Q: What does vdW-DF2 give for the cubic Ba<sub>2</sub>CaRuO<sub>6</sub>(1 1 0) surface (Fm-3m) (8.8 Å thin film) (remark: not the ground state)?
A: The work function φ is 4.20 eV.

Q: What does r2SCAN+D3(BJ)-ATM give for the (11-20) surface plane of LaMgPd4Sc2 (R-3m) (11.4-Å-thick slab)?
A: The work function φ is 3.57 eV.

Q: What does SG4 give for the (110) surface of HgTl (Pm-3m) (5.3 Å film)?
A: The work function φ is 3.76 eV.

Q: What does MGGAC give for the rhombohedral PtAgBi<sub>6</sub>(11-20) surface (R-3) (7.0 Å thin film)?
A: The work function φ is 4.14 eV.

Task: estimate the HSE06 result for the trigonal PtB(10-10) surface (P-3m1) (10.6 Å thin film) (remark: doubtful).
Answer: work function φ 5.48 eV

Task: estimate the PBEsol result for the monoclinic Y<sub>5</sub>Fe<sub>2</sub>(1 0 0) surface (C2/c) (7.7 Å thin film).
Answer: work function φ 2.67 eV

Q: What does LDA give for the monoclinic MgZn<sub>2</sub>(0 0 1) surface (C2/c) (9.7 Å thin film)?
A: The work function φ is 4.00 eV.

Q: What does HSE06 give for the monoclinic W<sub>2</sub>Mo<sub>2</sub>Co(0 1 0) surface (Cm) (6.3 Å thin film)?
A: The work function φ is 3.69 eV.